Simulation summary

formula; symmetry; case; theory; remark; result
Si vacancy near the interface of coherently strained Si₀.₅Ge₀.₅ on a Si(001) substrate; -; Si side of interface 1, 7.5 Å in, site bound to 4 Si; HSE06 hybrid DFT; "one site in one model; this method missed its lab check"; "0/-1 CTL relative to the Si₀.₅Ge₀.₅ VBM 0.22 eV; energy from the 0/-1 defect transition level up to the Si₀.₅Ge₀.₅ CBM 0.51 eV; energy of the 0/-1 charge transition level above the valence-band maximum of silicon 0.74 eV; EC − Et (0/-1, Si) 0.39 eV; -1/-2 CTL relative to the Si₀.₅Ge₀.₅ VBM 0.36 eV; energy from the -1/-2 defect transition level up to the Si₀.₅Ge₀.₅ CBM 0.38 eV"
freestanding Hf₀.₅Zr₀.₅O₂ membrane with (100) faces and 6 cation layers, derived from the centrosymmetric Pbcn polymorph; -; indices for lattice parameters 4.9, 5.7 and 5.2 Å, cation planes alternately Hf and Zr, ε_biaxial = -3%, pristine surfaces; r²SCAN+rVV10; "not checked against measurements; it may have no barrier to the lower form; only metastable; the k-mesh can miss a band edge"; "EA (bulk band edge, higher-vacuum-level surface) 2.82 eV; E_vac − E_CBM(bulk) at the face with the lower vacuum level 2.56 eV"
ZrSiO4; I41/amd; Li on Zr's site; DD-RSH-CAM; -; "(2+/3+) triple donor level above the valence band 0.53 eV; (2+/3+) triple donor level below the conduction band 7.46 eV; (+/2+) double donor level above the valence band 1.44 eV; (+/2+) double donor level below the conduction band 6.55 eV; (-/+) transition level above the valence band 2.19 eV; (-/+) transition level below the conduction band 5.80 eV"
zinc-blende indium phosphide; -; Fe_In, defect charge -1, total spin 2, point group approx. D2d; r²SCAN on HSE06 geometries; -; "total spin population on the Fe atoms 3.51 electrons; total spin population on the In atoms 0.16 electrons; total spin population on the P atoms 0.33 electrons"
Mg2 adsorbed on single-layer 1T-PtSe₂; -; no chemical reaction with the support; HSE06+D3(BJ)//r²SCAN+rVV10; the same calculation in r2SCAN+rVV10 missed its lab check; energy difference between heaped or upright and flat-lying structures (former minus latter) 0.52 eV
hexagonal germanium dioxide; -; N_O-P_Ge associate, charge 0, C1 symmetry, atom: the defect's P, with 1 N and 3 O as neighbours; r2SCAN meta-GGA; -; "on-site IFC along the stiffest principal axis (rest of the lattice fixed) 69.5 eV/Å²; middle eigenvalue of the on-site force-constant matrix with all other atoms held fixed 51.3 eV/Å²; lowest eigenvalue of the single-atom Hessian (all other atoms frozen) 45.3 eV/Å²"
tetragonal strontium titanate; -; V_Ti, M_tot = 1 μ_B at q = -3, M_tot = 0 μ_B at q = -4; r²SCAN + one-dimensional multiphonon theory with HSE06 coupling; "one charge is never the lowest (negative U); one charge would lose its carrier to a band; depends on the cell's size; may include a distortion of the host itself; from an extrapolated curve; other routes probably dominate; such values missed their lab check badly, and real capture can be far faster"; hole capture cross section by direct multiphonon emission at room temperature for the defect in charge state -4 1.2e-22 cm²
α-cristobalite SiO2(101) with 4.9 single silanols per nm²; -; "band of the O-H stretch of hydrogen-bonded OH bonded to Ge (the higher in wavenumber of 2 such; one mode per cell) at the reacting site before the step Ge-O-H* + HfCl4 → Ge-O-HfCl3* + HCl (earlier: GeCl4 binds at O-H and loses Cl as HCl, then H2O replaces the grafted group's Cl with OH, releasing HCl (three times)), 1.6 nm² cell"; rev-vdW-DF2; not checked against measurements; integrated IR absorption intensity per cell, polarised along the surface normal 100 km/mol
a-In-Ga-O (cation ratio In:Ga = 3:1); -; "Ga atom (bonded to 4 O; 2.38 Å from the defect) at interstitial H (charge -1; as H on metal; nearest metals In at 1.8 Å, In at 2.3 Å, Ga at 2.4 Å, Ga at 2.6 Å and Ga at 2.9 Å)"; r2SCAN meta-GGA; "such values missed their lab check; a learned potential made the glass; it may ionize in a larger cell; usually not the lowest form at this charge; the sign means little, as η is near 1"; "C_Q(⁷¹Ga) -11.9 MHz; ηQ 0.99"
Mo(110)/w-Al₀.₆₇Sc₀.₃₃N(0001)/Mo(110) capacitor in short circuit; -; 8 cation planes thick, ordered alloy with zigzag chains of the rarer cation, bcc Mo strained to fit the film, single domain, with Si in place of all the outermost cations at its top interface, polarized toward the top interface, at the interface that the polarization points away from; r²SCAN+rVV10; not checked against measurements; "distance along the interface normal from the film's last cations to the 1st electrode layer 2.55 Å; corrugation of the electrode plane nearest the film 0.29 Å; area-normalized Bader charge of the adjacent half-electrode 3.43 e/nm²; mean Bader charge on the outermost nitrogen atoms of the film -2.01 e; height of the film's outermost N atom relative to its last cation plane 0.88 Å"
(2×1) Si(100) with F on every dimer atom, one each; -; etch step (*Si)2(*SiF)SiF + HF(g) → (*Si)2SiF2 + *SiHF (HF breaking the Si-Si dimer bond), in-plane supercell area: 1.18 nm2; transition-state theory on ωB97M-V//r²SCAN+rVV10 with a CCSD(T) cluster correction; r2SCAN+rVV10 missed its lab check on barriers; "lg(k/s⁻¹) at 25 °C, reactant already adsorbed -17.0; lg(k/s⁻¹) at 250 °C, reactant already adsorbed -4.4; lg(k/s⁻¹) at 600 °C, reactant already adsorbed 2.4"
wurtzite Al₀.₇₅Sc₀.₂₅N alloyed with Si at 2.08% of the metal sites and C at 2.08% of the non-metal sites; -; zero pressure, single Al₃₅Sc₁₂SiCN₄₇ SQS realization, uniform (no nucleation or domain walls) switching through the layered hexagonal structure; HSE06 on r²SCAN+rVV10 geometries; not checked against measurements; polarization switching barrier 129.1 meV per formula unit
an O vacancy near the interface of Al2O3 on As-terminated GaAs(001); -; 2.2 Å into the amorphous Al2O3 from interface 1, the upper As-terminated (001) face of GaAs against Al2O3, total charge +1, reaction: H in the O vacancy → the vacancy + H on a nearby anion; HSE06 + transition-state theory with a kT/h prefactor; "one path at one site in one model; an end point may not be fully relaxed; more than one step, with one saddle converged; not checked against measurements"; "base-10 logarithm of the zero-point-corrected forward rate in s⁻¹ at 125 °C -10.7; base-10 logarithm of the zero-point-corrected forward rate in s⁻¹ at 400 °C -0.8; log10 k_−1 (k_−1 in s⁻¹, reverse step, ZPE-corrected) at 125 °C 9.8; log10 k_−1 (k_−1 in s⁻¹, reverse step, ZPE-corrected) at 400 °C 11.3"
gas-phase abstraction pathway from RhH(CO)₄ + Br to Rh(CO)₄ + HBr; -; -; ωB97M-V//ωB97X-D3(BJ); this method missed its lab check on activation energies; enthalpy of the doublet transition state relative to the separated reactants at 298 K -28.2 kJ/mol
fluorinated hexagonal (wurtzite) ZnO(101̄0) with a surface F density of 11.9 nm⁻²; -; "C atom (in C5H7O2; bonded to H and 2 C) of reacted acetylacetone (enol) (split into C5H7O2 (on Zn) and H (on O)), at a coverage of 0.75/nm²"; HSE06 ΔSCF on r²SCAN+rVV10 geometries; "its lab check passed, but had no case like this; the surface is metastable, as it has a lower form; other products may be lower"; C 1s binding energy (referenced to the vacuum level of the adsorbate-free surface, calibrated to one measured line) 290.57 eV
one adsorbed Al atom at a B-type step (triangular microfacet) of Al(111) with an alternating Al–Ta step edge; -; -; transition-state theory on RPBE with r²SCAN+rVV10's prefactor; "the same calculation in r2SCAN+rVV10 missed its lab check on barriers; the added element's arrangement is assumed; the prefactor is assumed, and may be tenfold off"; "interlayer mass-transport rate per path, exchange mechanism, downward, at 25 °C 2.2e+10 s⁻¹; interlayer mass-transport rate per path, exchange mechanism, downward, at 100 °C 5.8e+10 s⁻¹"